Fe2MnGeN in No. 140; PBEsol (remark: not the ground state); lowest optical phonon at the zone centre (negative if imaginary): 139.7 cm⁻¹